Computed values

| formula | symmetry | functional | result |
|---|---|---|---|
| Rh3B2 | R-3c | r2SCAN meta-GGA | density ρ 9.96 g/cc; decomposition energy (negative if stable) 48 meV per atom; cohesive energy per atom 6.07 eV per atom; Fermi-level density of states 0.67 per eV per atom |
| Fe3NiP10S2 | P-1 | DFT (PBEsol) | density ρ 4.42 g/cc; decomposition energy (negative if stable) 14 meV per atom; Fermi-level density of states 0.02 per eV per atom |
| PbDyBi3Si3O13 | P-3 | r2SCAN meta-GGA | density ρ 7.43 g/cc; decomposition energy (negative if stable) 10 meV per atom |
| L12 Fe3Ge | - | r2SCAN meta-GGA | density ρ 8.11 g/cc; decomposition energy (negative if stable) -18 meV per atom; Fermi-level density of states 0.35 per eV per atom |
| Al8Ti8Ta5Nb3O48 | Cm | r2SCAN meta-GGA | density ρ 5.69 g/cc; decomposition energy (negative if stable) 28 meV per atom; cohesive energy per atom 6.82 eV per atom |
| NbGaAl4 | P6_322 | r2SCAN meta-GGA | density ρ 4.65 g/cc; decomposition energy (negative if stable) 153 meV per atom; cohesive energy per atom 4.11 eV per atom; Fermi-level density of states 0.71 per eV per atom |
| Cs3Cu5O4 | C2/m | DFT (PBEsol) | density ρ 4.41 g/cc; decomposition energy (negative if stable) 47 meV per atom |
| La2AcPo3 | Immm | r2SCAN meta-GGA | density ρ 8.26 g/cc; decomposition energy (negative if stable) 2 meV per atom; cohesive energy per atom 4.44 eV per atom; Fermi-level density of states 0.75 per eV per atom |